Simulation summary

Compound & Space group & System & Functional & Remark & Formation energy with the Fermi level at midgap [eV] & Stable charge state q at midgap E_F [e] \\
\hline
zinc-blende InAs & F-43m & interstitial Au, with the pure elements as reservoirs & rev-vdW-DF2 with HSE06 band edges & a lower state may be missing; not checked against measurements & 1.28 & 1 \\